DFT results

NbCr₆Ge₆ in P6/mmm, #191 was studied in DFT-r2SCAN, where its density equals 7.934 g/cc, its average nearest-neighbor distance ⟨d_NN⟩ equals 2.531 angstrom, its lattice parameter a equals 4.967 angstrom, its c lattice constant equals 8.235 angstrom and its average Nb-site bond length (20 nearest neighbors) equals 3.069 angstrom.
Within DFT-r2SCAN, SrMg₂F₆ in C2/m, #12 is found to have a density of 3.297 g/cc, an average nearest-neighbor distance ⟨d_NN⟩ of 2.006 angstrom, a lattice parameter a of 9.888 angstrom, a length of lattice vector b of 3.911 angstrom, a c lattice constant of 7.324 angstrom and a β angle of the conventional unit cell of 117.1 deg.
Zr₄Fe₂IrRh in P4/mmm, #123 was studied in DFT-PBEsol, where its density equals 9.686 g/cc, its average nearest-neighbor distance ⟨d_NN⟩ equals 2.779 angstrom, its lattice parameter a equals 4.541 angstrom, its c lattice constant equals 6.414 angstrom and its average Zr-site bond length (8 nearest neighbors) equals 2.780 angstrom.
TiTa₂CrN₄ in R3m, #160 was studied in DFT-PBEsol, where its density equals 11.10 g/cc, its average nearest-neighbor distance ⟨d_NN⟩ equals 2.114 angstrom, its lattice parameter a equals 3.028 angstrom, its c lattice constant equals 29.27 angstrom and its average Ta-site bond length (6 nearest neighbors) equals 2.172 angstrom.
In the lab, BaSiF6 (R-3m) shows a density of 4.279 g/cm³ (listed as specific gravity). barium hexafluorosilicate in R3̄, #148 was studied in DFT-r2SCAN, where its density equals 4.304 g/cc, its average nearest-neighbor distance ⟨d_NN⟩ equals 1.827 angstrom, its lattice parameter a equals 5.145 angstrom, its c lattice constant equals 14.11 angstrom and its average Ba-site bond length (6 nearest neighbors) equals 2.757 angstrom.
Within DFT-PBEsol, MnCo₂Ni in P4/mmm, #123 is found to have a density of 9.325 g/cc, an average nearest-neighbor distance ⟨d_NN⟩ of 2.441 angstrom, a lattice parameter a of 3.458 angstrom, a c lattice constant of 3.446 angstrom and an average Mn-site bond length (12 nearest neighbors) of 2.443 angstrom.
Hf₂Ti₂Si₃ in C2/m, #12 was studied in DFT-r2SCAN, where its density equals 7.678 g/cc, its average nearest-neighbor distance ⟨d_NN⟩ equals 2.593 angstrom, its lattice parameter a equals 9.895 angstrom, its length of lattice vector b equals 3.631 angstrom, its c lattice constant equals 6.950 angstrom and its β angle of the conventional unit cell equals 111.6 deg.
Measurements on unstrained K2ReCl6 (J1_1 type, Fm-3m) find a density of 3.32 g/cm³ (X-ray density). antifluorite potassium hexachlororhenate in Fm3̄m, #225 (uniaxially strained by +1.5% along [001]) was studied in DFT-HSE06 (remark: not the ground state), where its density equals 3.157 g/cc, its average nearest-neighbor distance ⟨d_NN⟩ equals 2.614 angstrom, its minimum first-shell distance around K equals 3.521 angstrom, its largest K–ligand distance in the first coordination shell equals 3.554 angstrom and its avg. transverse strain ε_T equals -0.432 %.
Within DFT-r2SCAN, Sn₃STe₂ in Cm, #8 is found to have a density of 5.838 g/cc, a lattice parameter a of 7.913 angstrom, a length of lattice vector b of 4.370 angstrom, a c lattice constant of 10.59 angstrom, a β angle of the conventional unit cell of 91.50 deg and an average distance from the Sn site to its first coordination shell of 3.117 angstrom.
Au4MnGa in Cmmm was studied in DFT-r2SCAN, where its density equals 15.08 g/cc, its average nearest-neighbor distance ⟨d_NN⟩ equals 2.754 angstrom, its lattice parameter a equals 4.742 angstrom, its length of lattice vector b equals 8.987 angstrom, its c lattice constant equals 4.716 angstrom and its average Mn-site bond length (12 nearest neighbors) equals 2.908 angstrom.
Within DFT-r2SCAN, In₆O in R3̄m, #166 is found to have a density of 5.465 g/cc, an average nearest-neighbor distance ⟨d_NN⟩ of 2.375 angstrom, a lattice parameter a of 8.336 angstrom, a c lattice constant of 21.36 angstrom and an average distance from the In site to its first coordination shell of 2.848 angstrom.
Within DFT-PBEsol, inverse Heusler Fe₂CoGe (uniaxially strained by -1% along [001]) is found to have a density of 9.061 g/cc, an average nearest-neighbor distance ⟨d_NN⟩ of 2.437 angstrom, a minimum first-shell distance around Co of 2.437 angstrom, a largest Co–ligand distance in the first coordination shell of 2.437 angstrom and an avg. transverse strain ε_T of 0.407 %.
Experimentally, H8Zn3P2O12 (hopeite, Pnma) has a density of 3.04 g/cm³. Within DFT-HSE06, H₈Zn₃P₂O₁₂ in P2₁/c, #14 is found to have a density of 3.321 g/cc, an average nearest-neighbor distance ⟨d_NN⟩ of 1.331 angstrom, a lattice parameter a of 9.398 angstrom, a length of lattice vector b of 4.697 angstrom, a c lattice constant of 10.47 angstrom and a β angle of the conventional unit cell of 97.42 deg.
Within DFT-r2SCAN, Cu₂SnSiP₄ in I4̄, #82 is found to have a density of 4.281 g/cc, an average nearest-neighbor distance ⟨d_NN⟩ of 2.293 angstrom, a lattice parameter a of 5.377 angstrom, a c lattice constant of 10.67 angstrom and an average Cu-site bond length (4 nearest neighbors) of 2.266 angstrom.
Cs₂PdHg₂Cl₈ in C2/m, #12 was studied in DFT-HSE06, where its density equals 4.093 g/cc, its average nearest-neighbor distance ⟨d_NN⟩ equals 2.506 angstrom, its lattice parameter a equals 12.19 angstrom, its length of lattice vector b equals 7.211 angstrom, its c lattice constant equals 10.46 angstrom and its β angle of the conventional unit cell equals 111.2 deg.
ZnPbP₂ in Aem2, #39 was studied in DFT-r2SCAN, where its density equals 5.809 g/cc, its average nearest-neighbor distance ⟨d_NN⟩ equals 2.429 angstrom, its lattice parameter a equals 8.141 angstrom, its length of lattice vector b equals 8.145 angstrom, its c lattice constant equals 11.54 angstrom and its average Pb-site bond length (4 nearest neighbors) equals 2.621 angstrom.